orthorhombic Bi4Mg4CaBa (Cmmm) | PBEsol+D3 (remark: doubtful: it includes the strain energy of another functional's geometry) | energy of mixing from BaMg2Bi2 and CaMg2Bi2 in the I4/mmm structure 5.348 meV/atom